Calculated properties

compound; space group; system; method; remark; C_Q(⁹¹Zr) [MHz]
ordered Hf0.5Zr0.5O2; Pc; Al_{Hf}-V_{O} complex, polar orthorhombic phase, Hf and Zr in alternate (001) planes, charge 0, spin 1/2, on the O site with 2 Hf and 2 Zr at a mean 2.19 Å, about C1 symmetry, nucleus: Zr with 6 O at 2.04 to 2.28 Å, 3.45 Å from the atom with the most spin; r2SCAN on HSE06 geometries; not checked against measurements; 48.3
m-O2Zr; -; F_{i}-H_{i} complex, charge -1, spin 1/2, about C1 symmetry, nucleus: Zr with 7 O at 2.06 to 2.23 Å, 3.42 Å from the atom with the most spin; PBEsol on HSE06 geometries; "not checked against measurements; this charge is never the stable one"; -25.8